DFT results

According to r2SCAN+rVV10, against HSE06's band edges, Hᵢ in β-LiAsSe₂ has a donor energy level below the bottom of the conduction band of 0.31 eV, an interstitial hydrogen acceptor energy EA − EV of 0.83 eV and a deepest defect level measured from the nearest band edge of 0.31 eV.
At the r2SCAN, against HSE06's band edges level, Hᵢ in Ag₃RhCl₆ (No. 146) shows a donor energy level below the bottom of the conduction band of 1.18 eV, an interstitial hydrogen acceptor energy EA − EV of 1.72 eV and a deepest defect level measured from the nearest band edge of 1.18 eV.